Calculations on C(Si)-O(C) in 3C-silicon carbide (space group No. 216) (3C polytype, charge +1, spin 1/2, about C3v symmetry, nucleus: C with 1 C at 1.56 Å and 3 Si at 1.92 to 1.94 Å, 1.56 Å from the atom with the most spin, mean of 3 alike) with r²SCAN on HSE06 geometries (remark: in a test radical the isotropic part was over 25% off the all-electron value) yield a ¹³C isotropic hyperfine parameter a_iso of -13.2 MHz and a dipolar part of the ¹³C hyperfine interaction, (A∥ − A_iso)/2 of 1.01 MHz.